DFT results

Compound, Symmetry, Case, Functional, Longitudinal elastic stiffness along the plane's normal [GPa]
Si₂N₂O, Cmc2₁, "cleavage fracture on (100) planes, sinoite structure (c < b < a), cut through one atomic plane, its atoms split between the two halves, symmetric O termination", r2SCAN, 325